Simulation summary

compound; space group; system; theory; result
trigonal tungsten hemicarbide; P-31m, No. 162; diffusion of interstitial Cd; DFT (r2SCAN); "Bader charge on Cd at the saddle point -0.08 e; magnetic moment of Cd at the transition state 0 μB; relaxation volume ΔV_rel at the transition state 19.7 Å^3; minimum Cd-W distance at the transition state 2.43 Å; minimum Cd-C distance at the transition state 2.51 Å"
zinc blende cadmium(II) telluride; F-43m, No. 216; vacancy-H pair (V(Cd)–H(i)), charge -1, atom: Cd with 4 Te at 2.79 to 2.87 Å, 4.5 Å from the defect; DFT (r2SCAN); "ground-state partial charge on cadmium from Bader analysis 0.59 e; Bader charge difference Δq of Cd (defective minus pristine crystal) -0.01 e"
cubic zirconium(IV) carbide; Fm-3m, No. 225; Cd diffusion by exchange with a vacancy, replacing zirconium, with a zirconium-site vacancy as its partner; DFT (r2SCAN); "Bader charge of Cd in the lowest-energy configuration 0.44 e; magnetic moment of Cd in the lowest-energy state 0 μB; relaxation volume in the lowest-energy state -2.3 Å^3; closest Cd-C contact in the lowest-energy structure 2.40 Å"